Calculated properties

rhombohedral SrYB2O6 (R-3) by DFT (r2SCAN) => R at λ = 450 nm 4 %, R at λ = 550 nm 2 %, R at λ = 633 nm 5 %, R at λ = 650 nm 5 %
Ni3Al2 (Fdd2) by DFT (r2SCAN) => partial DOS of Ni 3d states at EF per eV and Ni atom 0.56, partial DOS of Al 3p states at EF per eV and Al atom 0.27
LiCuRhF6 (C2/c) by hybrid DFT (HSE06) => calculated smallest valence-to-conduction band separation at the same k-point 3.47 eV
triclinic C16H13ClFN3O2S (P-1) by r2SCAN + spin-orbit coupling => SOC-induced valence-band spin splitting 0.00 meV, linear-in-k valence-band spin-splitting parameter 0.00 eV Å, conduction-band spin splitting Δc 0.00 meV, spin-splitting coefficient α for conduction electrons 0.00 eV Å
rhombohedral PdTl3Li3O8 (R-3m) by hybrid DFT (HSE06) => calculated smallest valence-to-conduction band separation at the same k-point 2.28 eV, calculated band gap including spin-orbit coupling 2.26 eV, calculated min. direct gap (incl. SOC) 2.26 eV
AuSn4Se2S (P2/m) by r2SCAN+rVV10 => elastic stiffness constant C11 103 GPa, elastic stiffness constant C12 35.9 GPa, elastic stiffness constant C13 59.3 GPa, elastic stiffness constant C22 88.7 GPa, elastic stiffness constant C23 47.0 GPa, elastic stiffness constant C33 87.0 GPa
orthorhombic PtTh3 (Cmcm) by DFT (r2SCAN) => interband part of Im ε(ω) at a photon energy of 3 eV 9.9, interband part of Im ε(ω) at a photon energy of 5 eV 8.7
Al2TiCl8 (C2/c) by r2SCAN+U+rVV10 shifted to the HSE06 gap => direct absorption edge (α = 1 μm⁻¹) 4.63 eV, calculated absorption onset energy minus bandgap 1.56 eV, direct absorption edge (α = 10 μm⁻¹) 6.74 eV, direct absorption coefficient at 589 nm 0.00 per μm, ideal PCE at 0.5 μm absorber thickness (direct transitions only) 0.1 %